Computed values

| compound | space group | case | functional | remark | me* [mₑ] |
|---|---|---|---|---|---|
| stannous oxide (SnO) | - | 2D sheet, uniaxial Δa/a0 = +4.8%, with a the shortest lattice vector | LDA | doubtful | 0.80 |
| Pb3ZrHf2O9 | P4/mmm | - | PBEsol | doubtful | 0.26 |
| MgZnSn2O6 | R3 | - | r2SCAN | - | 0.27 |
| Zr2SnHfO8 | I-42m | - | PBE | - | 0.72 |
| scandium orthoaluminate (ScAlO3) | R32 | - | revPBE | - | 1.89 |
| PtAs2 | C2/c | - | PBE | doubtful | 0.15 |
| CaZn2P2 | P-3m1 | -1% (0001) biaxial strain | LDA | - | 0.32 |
| Sc5Al3N8 | R-3m | at p = 8 GPa | LDA | doubtful: the gap is so narrow that the bands may be inverted | 0.30 |
| CaSrTi2O6 | P4/mmm | - | PBE | - | 0.57 |
| GeSc4Te7 | P-3m1 | +1.6% (0001) biaxial strain | rev-vdW-DF2 | - | 0.65 |
| tungsten telluride (WTe2) | - | 2D sheet, uniaxial Δa/a0 = +3%, with a the shortest lattice vector | SCAN | - | 0.26 |
| HfZr2SiO8 | I-42m | at the lattice parameters of HfZr2TiO8 | PBEsol | - | 1.45 |
| MgCdSn2O6 | R3 | - | r2SCAN | - | 0.26 |
| Al5PAs2Sb2 | R3m | - | PBEsol | doubtful | 0.13 |
| In2Al2PSb3 | Pmm2 | - | PBE | doubtful: the gap is so narrow that the bands may be inverted | 0.03 |
| Ga2AlN3 | Imm2 | under uniaxial strain of +1% in the [010] direction | r2SCAN | - | 0.22 |
| defect chalcopyrite cadmium gallium telluride | I-4 | -1% (100) biaxial strain | PW91 | - | 0.12 |
| SI | Aea2 | at the lattice parameters of SBr | r2SCAN+D3(BJ) | - | 0.55 |
| Li2CdSiTe4 | I-4 | - | PBEsol | - | 0.59 |
| CdZn2Se3 | P3m1 | +0.5% uniaxial strain along [11-20] | GLLB-SC | - | 0.11 |
| SnSrHf2O6 | P4/mmm | - | r2SCAN | - | 0.85 |
| SnSi3O8 | C2 | - | LDA | - | 0.68 |
| ScSbS3 | - | 2D sheet | WC | - | 0.28 |
| LiKBr2 | P4/mmm | - | PBE | - | 0.42 |